Computed values

At the SevenNet-0+D3(BJ) (machine-learned potential) level, Sn3Ni3Ti2Hf [Imm2] (+0.8% uniaxial deformation along [001]) shows a volume of 17.6 Å^3/atom.
According to PBE+D3(BJ), SnNbSe2Te2 [P2/m] has a volume of 26.4 Å^3/atom.
According to GGA-PBEsol, SnSiC2 [P63mc] has a volume of 13.1 Å^3/atom.
According to GGA-PBEsol, InB2N3 [Cmc2_1] has a density of 5.968 g cm⁻³, a mean nearest-neighbor separation of 1.667 Å, a cell parameter a of 2.778 Å, a lattice parameter b of 16.16 Å, a unit-cell edge length c of 4.424 Å and a ⟨d⟩ from the In site to its 4 NNs of 2.152 Å.
According to LDA, Ge2Sc2O5 [P-3m1] (remark: doubtful: it includes the strain energy of another functional's geometry) has a heat of formation of -2.55 eV atom⁻¹.
According to PBEsol+D3(BJ), Ca2NI [R-3m] (-2% uniaxial deformation along [11-20]) has a strain energy per atom of 3.288 meV per atom and a longitudinal stress in uniaxial tension (+) or compression (−) of -2.526 GPa.
According to GGA-PBEsol, ZnSiN2 (zinc silicon nitride) [R3m] ((0001) biaxial strain, ε = -2.4%) has a volume of 10.1 Å^3/atom.
According to PBEsol+D3(BJ), Ga2AgAu [Fm-3m] (under 12 GPa) has a density of states within about 0.2 eV of the Fermi energy of 0.385 states/eV per atom and a mean Fermi velocity ⟨v_F⟩ of 9.542 10⁵ m/s.
According to PBE+U, AlInCo3O6 [Cm] has a total magnetic moment per atom of 0.00 μB per atom.
At the LDA level, Ni2CoFeB4 [Cm] shows a density of states within about 0.4 eV of the Fermi energy of 0.463 states/eV per atom, a DOS spin polarization near E_F of -7.22 % and a max. atomic spin moment m_s of 1.227 Bohr magnetons.
At the GGA-PBE level, ordered Sc0.5In0.5N [P-3m1] (+1.2% uniaxial deformation along [0001]) (remark: doubtful) shows an average high-frequency dielectric constant of 10.40 and a long-wavelength refractive index n_∞ averaged over polarisation directions of 3.225.
At the MACE-MPA-0 (machine-learned potential) level, ordered Sr0.5Ca0.5S0.5Te0.5 [R3m] (-1% uniaxial deformation along [0001]) shows a volume of 30.0 Å^3/atom.